Computed values

crystal & symmetry & method & volume [Å³ per atom] \\
\hline
CdXe$_3$ & P6$_3$/mmc & r²SCAN+rVV10 & 54.4 \\
KGeSiH & P3m1 & r2SCAN & 20.7 \\
rubidium cadmium scandium telluride RbCdScTe$_3$ & R3m & r2SCAN & 34.8 \\
radium strontium hafnium oxide RaSrHf$_2$O$_6$ & Cmmm & r2SCAN & 14.4 \\
intermetallic Ca$_2$MgTl & Fm$\bar{3}$m & r2SCAN & 29.1 \\
cesium rhodium sulfide CsRhS$_2$ & R3m & PBE & 22.9 \\
platinum gallium aluminum silicide Pt$_3$Ga$_2$Al$_3$Si & P3m1 & r2SCAN & 16.9 \\
scandium zirconium carbide Sc$_3$ZrC$_3$ & Amm2 & r²SCAN+rVV10 & 14.8 \\